Formula & Theory & Remark & E$_{ads}$ at the most favorable site, referenced to the isolated atom, positive for binding [eV] & Energy of the transition state for crossing the sheet, with the free atom as zero [eV] & Relative energy of the deepest site (zero: adatom on pristine sheet) [eV] & Energy at the through-sheet saddle point with respect to an adatom on the defect-free sheet [eV] \\
\hline
lone iridium atom on a free-standing one-layer 1H-MoS$_2$ membrane with one missing S atom in the top face & HSE06+rVV10 on r²SCAN+rVV10 geometries & the same calculation in r2SCAN+rVV10 missed its lab check & 5.42 & -1.44 & -2.39 & 1.59 \\